Simulation summary

We ran r2SCAN+rVV10 on Y2ScGaN4 [R3m] and found that its hole conductivity effective mass (directional harmonic mean) is 0.600 m_e.
When the (11-20) surface of InGaS3 [R3c] (12.7 Å film) is calculated with r2SCAN+D3(BJ) (remark: doubtful: the cells may differ in a second way, such as a distortion that only some of them made, so their differences needn't come from the stated change), the E$_{vac}$ − E$_{VBM}$ is 6.91 eV.
We ran PET-OMAD-S (machine-learned potential) on neutral antisite gold on the platinum sublattice in L12 Au$_3$Pt [Pm-3m] (platinum-rich, 32 atoms/cell) and found that its defect formation energy is -0.20 eV.
We ran EAM (force field) on a MoTa$_6$(001) slab [C2/m] (t$_{film}$ = 14.5 Å) and found that its specific surface energy is 2.43 J m-2.
When a neutral vacancy on the oxygen sublattice in Hg$_2$SiO$_4$ [Fddd] (28 atoms/cell) is calculated with DFT (LDA), the computed widest DOS gap near the Fermi level E$_F$ is 1.506 eV and the computed gap between the highest occupied and lowest unoccupied levels is 1.506 eV.
When HfTiNbVO8 [Cm] is calculated with DFT (r2SCAN), the net magnetic moment μ is 0.17 μB/atom.
When ZrHfCa$_2$S$_6$ [Pmc2$_1$] is calculated with MACE-MPA-0 (machine-learned potential), the ΔH$_f$ is -1.74 eV/atom.
We ran DFT (LDA) on RuCoAl2 [P4/mmm] and found that its density of states within about 0.2 eV of the Fermi energy is 0.584 states/eV per atom and its ⟨v$_F$⟩ is 3.757 10⁵ m/s.
When Al$_2$BN$_3$ [Cmc2$_1$] is calculated with DFT (PBE), the computed bandgap energy is 4.68 eV.
When a neutral As vacancy in pyrite-type NiAs2 [Pa-3] (24-atom cell) is calculated with DFT (PBE), the density of states within about 0.4 eV of the Fermi energy is 0.384 states/eV per atom.
When Nb substituting for Hf in HfTiO4 [Pmc21] (1 in 4) is calculated with DFT (PBEsol) (remark: doubtful: the moment doesn't fit the electron count, so bands are partly filled on this k-mesh), the computed widest DOS gap near the Fermi level E$_F$ is 2.872 eV and the computed gap between the highest occupied and lowest unoccupied levels is 0.000 eV. Measurements on HfTiO4 (orthorhombic, Pbcn) find an optical gap of 3.42 eV (film, as deposited, indirect allowed transition, XPS Hf:Ti 0.48:0.52, optical absorption).
When an atomically thin sheet of MoWS$_4$ [C2/m] (1 layer thick) is calculated with PBE+D3(BJ), the cleaving energy is 0.54 J m-2.
We ran DFT (PBE) on the (11-20) surface of R8 Ge [R-3] (16.0 Å film, hydrogen-capped) (remark: doubtful) and found that its work function φ is 4.14 eV.
When the (001) face of Zn (zinc) [Fm-3m] (t$_{film}$ = 5.8 Å) is calculated with DFT (PBE) (remark: doubtful: it includes the strain energy of another functional's geometry), the specific surface energy is 0.78 J m-2. Experiment gives Zn (P63/mmc) a mean surface energy of 0.83 J/m² (solid-vapor, at the melting point).
We ran DFT (PBEsol) on Sc4In2Al3GaN10 [Cm] and found that its ρ is 5.576 g/cm3, its average nearest-neighbor distance is 2.150 Å, its cell parameter a is 25.27 Å, its lattice constant b is 3.091 Å, its lattice constant c is 5.352 Å and its conventional-cell β is 94.06 degrees.
We ran DFT (PBEsol) on the (100) surface of WGeSi [I4mm] (4.9 Å film) and found that its average nearest-neighbor distance is 2.514 Å, its film thickness t from the outermost nuclear positions is 3.559 Å and its minimum interatomic distance is 2.415 Å.
We ran PBE+D3(BJ) on the (11-20) surface of SiC3 [R3m] (5.6 Å film) and found that its E$_{vac}$ − E$_{VBM}$ is 4.92 eV.
When a sheet of ZnGa2S4 [R-3m] (1 layer) is calculated with r2SCAN+D3(BJ), the hole conductivity effective mass (directional harmonic mean) is 0.598 m_e.
We ran PET-OMAD-S (machine-learned potential) on In4SbP3 [P-43m] and found that its volume per atom is 27.5 Å³/atom.
When an atomically thin sheet of 3R-tungsten disulfide [R3m] (5-layer slab) is calculated with vdW-DF-cx, the cleaving energy is 0.39 J m-2.
When the (010) surface of Al2GeSiO7 [Cm] (7.8 Å film) is calculated with DFT (LDA), the computed smallest direct gap is 2.937 eV.
We ran DFT (PBE) on Ir substituting for Co in CoCuGa3 [P3m1] (1 in 6) and found that its density of states within about 0.4 eV of the Fermi energy is 0.331 states/eV per atom.
When a neutral vacancy on the molybdenum sublattice (site 2 of 2) in MoN (molybdenum mononitride) [P6$_3$/mmc] (nitrogen-rich, 32 atoms/cell) is calculated with revPBE (remark: doubtful: it includes the strain energy of another functional's geometry), the defect formation energy is -1.10 eV.
We ran DFT (PBEsol) on a lead-on-indium substitution (site 1 of 2) in Sc$_2$InN$_3$ [Amm2] (1 in every 4 substituted) and found that its substitutional energy is 2.27 eV.